| Crystal | Space group | Method | Result |
|---|---|---|---|
| In3AsSb2 | I-4m2 | DFT (PBE) | formation energy -0.15 eV per atom |
| ZrHf2GeO8 | Pmm2 | DFT-LDA | theoretical smallest direct gap 1.208 eV |